HNEt2 adsorbed on hydroxylated anatase TiO2(001), with 4.7 terminal OH per nm² (coverage 0.78 per nm², intact) was studied in RPBE-D3//r2SCAN+rVV10 (remark: not checked against measurements; the real surface's reconstruction is left out; at best metastable, as a reacted form is lower in r2SCAN+rVV10), where its energy of adsorption, negative when adsorption is favorable equals -1.10 eV.

the NO adlayer on the Si-terminated HfSi(210) surface (b < c < a) (1.07 nm² cell) was studied in rev-vdW-DF2 (remark: not checked against measurements), where its integral adsorption energy per adsorbate at 0.9 nm⁻² (negative if bound) equals -3.35 eV, its integral adsorption energy per adsorbate at 3.7 nm⁻² (negative if bound) equals -3.27 eV and its integral adsorption energy per adsorbate at 5.6 nm⁻² (negative if bound) equals -2.98 eV.

Within transition-state theory on ωB97M-V//r2SCAN+rVV10, the reaction O-H* + ZnEt2 → O-ZnEt* + C2H6 (ZnEt2 = diethylzinc) at a full inhibitor layer of (dimethylamino)trimethylsilane (bound by SiMe3(NMe2) + H* → SiC3H9* + C2H7N; 2.8 per nm²), less one molecule per cell, on amorphous SiO₂ with 4.1 OH/nm² (1.45 nm² cell, gas at 10 Pa) (remark: not checked against measurements; one patch of a glass that a learned potential made; the slab has a lower form; with estimated vibrations) is found to have an Arrhenius activation energy E_a with the adsorbed state as initial state, T = 250 °C of 1.00 eV, a log10 of the first-order rate constant for reaction of the adsorbed species, in s⁻¹, at 250 °C of 2.5, a log10(k_−1/s⁻¹) for the reverse step at 250 °C of -5.8, an E_a for desorption of the gaseous product (Arrhenius, 250 °C) of 0.35 eV, a common logarithm of k_des in s⁻¹ for the volatile product at 250 °C of 11.2 and a log10 of the probability of reaction per gas-surface collision at 250 °C of -7.5.

wurtzite GaN co-doped with Mg (16.7% of cation sites) and Zr (16.7% of cation sites) (stress-free, one quasi-random Ga32Mg8Zr8N48 cell, single domain) was studied in DFT (PBEsol) (remark: the same calculation in r2SCAN+rVV10 missed its lab check), where its d33 equals 12.1 pm/V, its d31 equals -4.6 pm/V, its d15 equals -4.0 pm/V and its effective d33,f of a film clamped by its substrate, along c equals 7.81 pm/V.